C13H13BrN2O2 (P2_1, no. 4) was studied in r2SCAN + SOC, where its valence spin splitting equals 0.00 meV and its conduction spin splitting equals 4 meV.
Within r2SCAN, the vanadium rhodium carbide V2RhC (P6_3/mmc, no. 194) is found to have a shear modulus of 112 GPa, a Young's modulus of 294 GPa, a Poisson ratio of 0.31, a density of 7.92 g/cm³, a hydrostatic bulk modulus of 259 GPa and a universal anisotropy index of 0.26.
the sodium indium hafnium sulfide Na3In3HfS8 (R-3m, no. 166) was studied in r2SCAN, where its electrons per atom (filled shells, In 5s) equals 0.9, its band centre from the valence band top (filled shells, In 5s) equals -5.69 eV, its electrons per atom (filled shells, In 5p) equals 1.5, its electrons per atom (filled shells, Hf 5d) equals 2.4, its electrons per atom (filled shells, S 3p) equals 4.8 and its band centre from the valence band top (filled shells, S 3p) equals -1.71 eV.
the potassium yttrium copper oxide KYCu2O4 (P4/mmm, no. 123) was studied in r2SCAN, where its net moment equals 0.00 μB/atom.
the tantalum vanadium sulfide Ta2VS6 (Cm, no. 8) was studied in r2SCAN+rVV10, where its volume equals 19.2 Å³/atom.
Within r2SCAN, the iridium silicide Ir4Si5 (P2_1/m, no. 11) is found to have a resistivity times mean free path along worst axis of 74.9 ×10⁻¹⁶ Ω m².
Within r2SCAN, the Ta-Re-Be compound Ta2ReBe2 (P4/mbm, no. 127) is found to have an interband ε2 (3 eV) of 21 and an interband ε2 (5 eV) of 11.
the cesium terbium silver telluride CsTb2Ag3Te5 (Cmcm, no. 63) was studied in r2SCAN+rVV10 (remark: 4f levels left out), where its energy above hull equals 0.0 meV/atom, its density equals 6.90 g/cm³ and its formation energy with spin-orbit coupling equals -1.040 eV/atom.